compound, space group, system, expt., functional, remark, result
lutetium palladium silicide (Lu₂Pd₂Si), No. 71, -, -, DFT-PBEsol, -, "shear modulus (Hill average) 38.89 GPa; Young's modulus (Hill average) 105.5 GPa; Drude plasma energy (mean over directions) 4.592 eV; resistivity times mean free path, ρλ (mean over directions) 12.02 10⁻¹⁶ Ω m²; Poisson's ratio (Hill average) 0.356; longitudinal speed of sound in a polycrystal 4.079 km/s"
GaInB₂As₄, No. 38, -, -, DFT-r2SCAN, doubtful: the gap is so narrow that the bands may be inverted, electron effective mass 0.23 electron masses
MoFe3, I4/mmm, -, -, EAM (force field), doubtful: it relaxed to a cell whose proportions differ from the given one's by over 8%, volume 12.5 Å³ per atom
Bi₅InS₂Se₂Te₅, No. 8, -, -, rVV10, -, formation energy -0.31 eV per atom
NbAgCo₃Ni intermetallic, No. 160, -0.75% biaxial strain parallel to (0001), -, DFT-r2SCAN, without LO-TO splitting, highest zone-center phonon 387 cm⁻¹
MoHfSi₂C₄, No. 156, -, -, HISS, -, volume 12.1 Å³ per atom
AgZn2AlO4, I-42m, -, -, DFT-PBEsol, without LO-TO splitting, highest zone-center phonon 715 cm⁻¹
SrSn intermetallic, No. 63, -, -, DFT-PBEsol, -, theoretical band gap 0.00 eV
lead mercury tin telluride (Pb₃HgSnTe₅), No. 160, -, -, SG4, -, formation energy -0.27 eV per atom
strontium zirconium oxide (Sr₆ZrO₈), No. 225, -, -, DFT (LDA), doubtful, hole mass (harmonic mean over directions) 1.329 m_e
molybdenum iridium silicide (Mo₂IrSi₃), No. 123, +3% biaxial strain parallel to (110), -, PET-OMat-S (machine-learned potential), -, volume 14.1 Å³ per atom
Cs₂SiS₃, No. 12, "-2.25% strain along [010], no Poisson relaxation", -, DFT-r2SCAN, without LO-TO splitting, highest zone-center phonon 584 cm⁻¹
magnesium zinc nitride (Mg₃ZnN), No. 221, -, -, PBEsol+D3(BJ), doubtful: it includes the strain energy of another functional's geometry, formation energy -0.38 eV per atom
AlGaB₂N₄, No. 38, -2.25% biaxial strain parallel to (001), -, PET-OMat-S (machine-learned potential), -, volume 8.1 Å³ per atom
potassium niobium sulfide (K₃NbS₄), No. 217, in the unit cell of Tl₃NbS₄, -, DFT-r2SCAN, -, lowest optical phonon at the zone centre (negative if imaginary) 55.91 cm⁻¹; mean electronic relative permittivity 3.747; long-wavelength refractive index (mean over directions) 1.936; birefringence (extraordinary less ordinary index) 0.000
OF₂, No. 141, -, -, HSE06+D3, doubtful: two programs disagree under rVV10, lattice constant a 7.291 Å; lattice constant c 7.798 Å; mean distance to the nearest neighbour 1.392 Å; shortest distance from F to its first shell of neighbours 1.392 Å; longest distance from F to its first shell of neighbours 1.392 Å
CuAg₂SbS₄, No. 82, -, -, DFT-PBEsol, -, formation energy -0.16 eV per atom
BiLi₃Se₃S, No. 8, -, -, DFT-r2SCAN, -, formation energy -0.82 eV per atom
V₂In intermetallic, No. 139, -2% biaxial strain parallel to (001), -, DFT-r2SCAN, -, volume 15.5 Å³ per atom
CdZnHg2STe3, Amm2, -2.4% biaxial strain in the (001) plane, -, DFT-r2SCAN, -, longest distance from Te to its first shell of neighbours 2.837 Å; strain normal to the (001) plane 3.157 %
SiGe₇, No. 115, -, -, Tersoff (force field), -, lowest optical phonon at the zone centre (negative if imaginary) 100.3 cm⁻¹
Li₂GeS₃, No. 44, -, -, DFT-PBEsol, -, formation energy -0.90 eV per atom
potassium thallium iodide (K₂TlI₃), No. 71, -, -, DFT-PBEsol, -, mean electronic relative permittivity 3.848; long-wavelength refractive index (mean over directions) 1.962
indium oxide (In₂O₃), No. 12, -, In2O3 (Ia-3): band gap = 2.6 eV, DFT (LDA), -, theoretical band gap 0.57 eV